Calculations on the (010) surface of NiSnSb (Pmn21) (t_film = 10.9 Å) with mBEEF (remark: doubtful: it includes the strain energy of another functional's geometry) yield a surface energy γ of 1.24 J/m².
Calculations on the (100) surface of Sc3SeS2 (Immm) (t_film = 7.4 Å) with r²SCAN yield a workfunction of 3.06 eV.
Calculations on AgBi2SbTe4 (I4/mmm) with BLYP (remark: doubtful: it includes the strain energy of another functional's geometry) yield a formation energy per atom of 0.03 eV/atom.
With r²SCAN, we obtain for the (100) surface of Ruddlesden-Popper Sr2TiO4 (I4/mmm) (t_film = 5.8 Å) a surface energy γ of 1.23 J/m².